DFT results

With r2SCAN, we obtain for As4 Ca4 Ga1 Li1 (P2_1) a net spin moment of 0.00 μB per atom.
Calculations on K3CuO2 (P41212) with r2SCAN+U yield a net spin moment of 0.00 μB per atom.
Calculations on Cl3 O3 Ta2 (Ibam) with HSEsol yield a net spin moment of 0.00 μB per atom.
Calculations on calcium ferrite-type CaAl2O4 (Pnma) with r2SCAN yield a net spin moment of 0.00 μB per atom.